At the ωB97M-V/SMD//B3LYP-D4 level, aqueous cleavage of the Si-O bond in Si(OH)2F-OH by H2O with help from H3PO4 (3 additional explicit H₂O, etchant at 1 mol L⁻¹, associative reaction path) (remark: this method missed its lab check; in ωB97M-V/SMD it lies below a neighboring minimum, so is no barrier from that side) shows a ΔG(separated reactants → TS2) at 25 °C with 2 H transfers in TS2 of 47.8 kJ mol⁻¹.